Calculated properties

compound, space group, system, method, result, experimental value
hexagonal LiClO4·3H2O, No. 186, -, HSE06 hybrid DFT, calculated minimum direct energy gap 7.75 eV, -
tetragonal Pb4Se3S, No. 123, (0 0 1) slab, r²SCAN+rVV10, surface energy 0.37 J/m^2, -
Sn4TeSe3, Pm, -, r²SCAN+rVV10, shear modulus 19 GPa; Young's modulus of elasticity 47 GPa, -
wurtz-stannite CZSiS, -, -, HSE06 hybrid DFT, ΔH_f -0.70 eV/atom, -
monoclinic Ag4TeSe2, No. 12, -, GW (G0W0@r²SCAN), calculated VBM–CBM gap 0.28 eV, -
orthorhombic HfTa3Si2, No. 42, -, r2SCAN meta-GGA, magnetic moment per atom 0.00 μB/atom, -
tetragonal Li4RuH5, No. 87, (1 1 2) slab, GGA-PBEsol, surface energy 0.73 J/m^2, -
FeB-type TiSi, Pnma, (211) surface, r2SCAN meta-GGA, surface energy 1.85 J/m^2, -
K4P2O6·4H2O, P21/c, -, r²SCAN+rVV10, shear modulus 7 GPa; Young's modulus of elasticity 19 GPa, -
tetragonal MnRh4, No. 87, -, r2SCAN meta-GGA, calculated VBM–CBM gap 0.00 eV, -
stannite Cu2CdGeSe4, I-42m, -, r2SCAN meta-GGA, magnetic moment per atom 0.00 μB/atom, -
monoclinic Cu2MgSiTe3S, No. 8, -, "a photovoltaic cell's simulation (drift-diffusion, with HSE06's gap and AMSET on r²SCAN's bands)", power conversion efficiency under 638 nm laser illumination 49.5 %; fill factor under 638 nm laser illumination 82 %; J_sc/P_in (638 nm laser) 492 mA/W; PV cell open circuit voltage under laser light (λ = 638 nm) 1.22 V, -
X2-lutetium monosilicate, -, (2 0 -1) slab, r2SCAN meta-GGA, surface energy 1.19 J/m^2, -
ErIrIn, P-62m, -, r2SCAN meta-GGA, ΔH_f -0.83 eV/atom, -
rhombohedral InGeSe, No. 166, -, QSGW, calculated VBM–CBM gap 1.16 eV, -
Hf3TiN4, R-3m, -, r2SCAN meta-GGA, bulk modulus B_0 277 GPa, -
WC-type ruthenium monoboride, -, -, r2SCAN meta-GGA, ρ 9.24 g/cm³; energy relative to competing phases -58 meV per atom; atomisation energy per atom 6.60 eV/atom; electronic DOS g(E_F) 0.25 per eV per atom, -
tetragonal SRO327, -, -, r2SCAN meta-GGA, ρ 6.08 g/cm³; energy relative to competing phases 6 meV per atom; atomisation energy per atom 5.38 eV/atom; electronic DOS g(E_F) 0.18 per eV per atom, -
Co4Ga3Ge, Im-3m, "double counting: fixed, bands: pbesol, kelvin: 600", PBEsol+DMFT at 600 K with a fixed double counting, "minimum of the magnetic-ion character at the VBM and at the CBM (DMFT, 0 if gapless or if the gap is set by a wide band) 0.00 %", -
tetragonal BaAgSeF, No. 129, -, HSE06 hybrid DFT, calculated VBM–CBM gap 2.27 eV, -
NiAs-type baria, No. 194, -, r²SCAN+rVV10, shear modulus 31 GPa; Young's modulus of elasticity 82 GPa, BaO (Fm-3m): shear modulus 36.7 GPa
monoclinic BaSiP2, No. 15, (1 0 -1) slab, r2SCAN meta-GGA, surface energy 0.69 J/m^2, -
Zr2Se3, C2/m, -, r²SCAN+rVV10, ρ 6.09 g/cm³; energy relative to competing phases 11 meV per atom; atomisation energy per atom 5.60 eV/atom; electronic DOS g(E_F) 0.49 per eV per atom, -
monoclinic Fe5Ga2Si, No. 12, (1 0 0) slab, r2SCAN meta-GGA, surface energy 1.55 J/m^2, -